amorphous mixed oxide of indium, gallium and zinc in the atomic proportions 1:4:1, Ga atom (bonded to 5 O; 2.42 Å from the defect) at interstitial H (charge +1; as a hydroxyl; nearest metals Ga at 2.4 Å, Ga at 2.6 Å, In at 2.6 Å, Ga at 2.8 Å and Ga at 2.9 Å) / LAK on r²SCAN geometries (remark: such values missed their lab check; a learned potential made the glass; includes a lasting rearrangement of the glass) / quadrupole coupling C_Q of ⁷¹Ga: 16.2 MHz
the gas-phase reaction vtms → SiH(CH3)3 + C2H2, vtms: vinyltrimethylsilane, SiC5H12 / r²SCAN-D4//PBE0-D3(BJ) (remark: not checked against measurements) / reaction enthalpy at 298 K: 191.9 kJ/mol
Ne + V system (two neutral atoms in free space), for the lowest-energy unrestricted determinant found / scalar-relativistic r²SCAN / net number of unpaired spins (0.9 Å apart): 1 / net number of unpaired spins (1 Å apart): 1 / net number of unpaired spins (1.1 Å apart): 3 / net number of unpaired spins (1.2 Å apart): 3 / net number of unpaired spins (1.3 Å apart): 5 / net number of unpaired spins (1.4 Å apart): 5
interstitial H near the interface of amorphous SiO2 on amorphous InGaZnO4 (model 2), d = 1.5 Å from interface 1 into a-SiO2, bonding: 1 O (q = +1), 1 O (q = -1) / HSE06 hybrid DFT (remark: one site in one model; one charge is only metastable; includes a wider rearrangement of the stack; the H stays a proton, with its electrons on the stack's own atoms; this method missed its lab check; includes rebonding) / vertical level above valence band of amorphous InGaZnO4 (charge -1 to 0): 1.02 eV / relaxation energy after the vertical transition (charge -1 to 0): 1.62 eV / mass-weighted displacement ΔQ between the charge states (0/-1): 12.1 amu^½ Å